r2SCAN+rVV10 run on Fr₂LiAlAs₂ (space group #72) finished: electron mass parallel to the c-axis = 0.16 mₑ, effective electron mass in the a direction = 0.17 mₑ, electron effective mass along the b axis = 0.21 mₑ